Simulation summary

Task: estimate the GGA-PBEsol result for natisite-type Li2TiGeO5 (at 5 GPa).
Answer: volume change -4.807 %

Q: What does GGA-PBE give for CdPbS2 [P4/mmm, No. 123] (at 4 GPa)?
A: The volume change is -5.886 %.

Q: What does GGA-PBE give for TiTaW2N4 [P3m1, No. 156] (at 3 GPa)?
A: The volume change is -1.223 %.

Q: What does PBE+D3(BJ) give for SnZnO2 [P4mm, No. 99] (at 1 GPa)?
A: The volume change is -3.490 %.

Q: What does GGA-PBE give for SbAgSn2Al2 [P-6m2, No. 187] (at 6 GPa)?
A: The volume change is -8.343 %.

Q: What does GGA-PBE give for Pb2SnSe3 [P-3m1] (at 4 GPa)?
A: The volume change is -7.023 %.

Task: estimate the GGA-PBEsol result for C5SnN8 [I-4, No. 82] (at 9 GPa).
Answer: volume change -6.079 %

Task: estimate the GGA-PBEsol result for La3Ti2N3O4 [I-4m2, No. 119] (at 12 GPa).
Answer: volume change -5.516 %

Task: estimate the r²SCAN result for PbBiSbTe4 [I-4m2, No. 119] (at 2 GPa).
Answer: volume change -4.516 %

Q: What does GGA-PBE give for HfWO5 [I4mm, No. 107] (at 9 GPa)?
A: The volume change is -6.987 %.

Q: What does r²SCAN give for Sn2WSiO8 [R3m, No. 160] (at 2 GPa)?
A: The volume change is -2.873 %.

Q: What does GGA-PBEsol give for LaBiFe2O6 [R32] (at 5 GPa)?
A: The volume change is -2.902 %.

Q: What does GGA-PBE give for CuSbOS [R3m, No. 160] (at 8 GPa)?
A: The volume change is -9.497 %.

Q: What does GGA-PBEsol give for La2FeAlO6 [P4/mmm] (at 20 GPa)?
A: The volume change is -8.387 %.

Q: What does LDA give for SrCaHf2O6 [P4/mmm, No. 123] (at 6 GPa)?
A: The volume change is -2.907 %.

Task: estimate the r²SCAN result for ordered W0.5Mo0.5O3 [P4/mmm, No. 123] (at 7.5 GPa).
Answer: volume change -2.861 %

Task: estimate the GGA-PBE result for ordered NiAs0.5Sb0.5 [P-6m2, No. 187] (at 2 GPa).
Answer: volume change -1.584 %

Q: What does r²SCAN give for MgY2O4 [I4/mmm, No. 139] (at 8 GPa)?
A: The volume change is -4.322 %.

Q: What does GGA-PBEsol give for Sr2NbZrO6 [P4/mmm] (at 10 GPa)?
A: The volume change is -5.004 %.

Q: What does rev-vdW-DF2 give for Ge3Ta5C5Sn3 [P3m1] (at 4 GPa)?
A: The volume change is -3.523 %.

Q: What does GGA-PBEsol give for ordered Sn0.5Ge0.5 [I-4m2, No. 119] (at 6 GPa)?
A: The volume change is -7.213 %.

Q: What does GGA-PBE give for Sr2ZrTiO6 [P4/mmm, No. 123] (at 6 GPa)?
A: The volume change is -3.416 %.

Task: estimate the GGA-PBEsol result for CdSbAlS4 [I-4, No. 82] (at 1.5 GPa).
Answer: volume change -4.756 %

Q: What does GGA-PBE give for BaAl2ZrO6 [R32, No. 155] (at 2 GPa)?
A: The volume change is -1.255 %.